Calculated properties

[r²SCAN] Ag4Au2In in C2/m, #12: interband ε2 (3 eV) = 4.9, interband ε2 (5 eV) = 3.7
[r²SCAN] PuAgSn in P63/mmc, #194: interband ε2 (0.5 eV) = 49, interband ε2 (0.75 eV) = 31, interband ε2 (1 eV) = 23, interband ε2 (1.25 eV) = 18, interband ε2 (1.5 eV) = 20, interband ε2 (2 eV) = 19
[r²SCAN] ThCr2Si2-type SrCo2P2: interband ε2 (3 eV) = 5.7, interband ε2 (5 eV) = 8.0
[r2SCAN+rVV10] La2Tc2Br in P63/mmc, #194: interband ε2 (3 eV) = 18, interband ε2 (5 eV) = 7.9
[r²SCAN] Ti3NbRh4 in Pmma: interband ε2 (3 eV) = 20, interband ε2 (5 eV) = 13
[r²SCAN] Ta3Ru5 in Pbam, #55: interband ε2 (0.5 eV) = 62, interband ε2 (0.75 eV) = 49, interband ε2 (1 eV) = 35, interband ε2 (1.25 eV) = 24, interband ε2 (1.5 eV) = 24, interband ε2 (2 eV) = 26
[r²SCAN] ScPdAl3 in Pnma: interband ε2 (3 eV) = 14, interband ε2 (5 eV) = 8.5
[r²SCAN] TbCuGe in P63mc, #186: interband ε2 (0.5 eV) = 9.8, interband ε2 (0.75 eV) = 7.1, interband ε2 (1 eV) = 15, interband ε2 (1.25 eV) = 56, interband ε2 (1.5 eV) = 28, interband ε2 (2 eV) = 19
[r²SCAN] Sr2Ag3Sn2 in C2/m, #12: interband ε2 (3 eV) = 8.1, interband ε2 (5 eV) = 5.3
[r2SCAN+rVV10] Sc4SnSbTe2 in P2/m, #10: interband ε2 (0.5 eV) = 5.3, interband ε2 (0.75 eV) = 8.6, interband ε2 (1 eV) = 11, interband ε2 (1.25 eV) = 12, interband ε2 (1.5 eV) = 14, interband ε2 (2 eV) = 12
[r²SCAN] palladseite (Pd17Se15): interband ε2 (0.5 eV) = 50, interband ε2 (0.75 eV) = 32, interband ε2 (1 eV) = 27, interband ε2 (1.25 eV) = 19, interband ε2 (1.5 eV) = 16, interband ε2 (2 eV) = 16
[r²SCAN] RhPt7 in Fm-3m, #225: interband ε2 (0.5 eV) = 112, interband ε2 (0.75 eV) = 69, interband ε2 (1 eV) = 50, interband ε2 (1.25 eV) = 40, interband ε2 (1.5 eV) = 33, interband ε2 (2 eV) = 23
[r2SCAN+rVV10] La4GaTe2Se in P2/m, #10: interband ε2 (3 eV) = 4.2, interband ε2 (5 eV) = 8.0
[r²SCAN] TaWO6 in Fm-3m, #225: interband ε2 (3 eV) = 3.7, interband ε2 (5 eV) = 5.8
[r²SCAN] RbOs2O6 in Fd-3m, #227: interband ε2 (3 eV) = 5.0, interband ε2 (5 eV) = 2.4
[r2SCAN+rVV10] Ba2InGa2As4 in C2/m, #12: interband ε2 (0.5 eV) = 8.6, interband ε2 (0.75 eV) = 11, interband ε2 (1 eV) = 9.9, interband ε2 (1.25 eV) = 9.2, interband ε2 (1.5 eV) = 5.1, interband ε2 (2 eV) = 7.2
[r²SCAN] CoRuZnSn in F-43m, #216: interband ε2 (3 eV) = 7.9, interband ε2 (5 eV) = 7.0
[r²SCAN] Sc6RhZn2 in Immm, #71: interband ε2 (0.5 eV) = 50, interband ε2 (0.75 eV) = 39, interband ε2 (1 eV) = 35, interband ε2 (1.25 eV) = 34, interband ε2 (1.5 eV) = 28, interband ε2 (2 eV) = 21
[r²SCAN] Ba2Au3Sb in Fmmm, #69: interband ε2 (0.5 eV) = 13, interband ε2 (0.75 eV) = 25, interband ε2 (1 eV) = 16, interband ε2 (1.25 eV) = 18, interband ε2 (1.5 eV) = 16, interband ε2 (2 eV) = 11
[r²SCAN] BaAu11Ga in C2/m, #12: interband ε2 (0.5 eV) = 92, interband ε2 (0.75 eV) = 67, interband ε2 (1 eV) = 50, interband ε2 (1.25 eV) = 35, interband ε2 (1.5 eV) = 21, interband ε2 (2 eV) = 12
[r²SCAN] Y3In in Immm: interband ε2 (3 eV) = 11, interband ε2 (5 eV) = 6.8
[r²SCAN] Ti4NbRu5 in P4/mmm, #123: interband ε2 (0.5 eV) = 49, interband ε2 (0.75 eV) = 34, interband ε2 (1 eV) = 26, interband ε2 (1.25 eV) = 20, interband ε2 (1.5 eV) = 22, interband ε2 (2 eV) = 35
[r²SCAN] Pt2NiAl in Cmmm, #65: interband ε2 (3 eV) = 14, interband ε2 (5 eV) = 7.1
[r²SCAN] Ta4Ir5Al in Pmmm, #47: interband ε2 (3 eV) = 23, interband ε2 (5 eV) = 14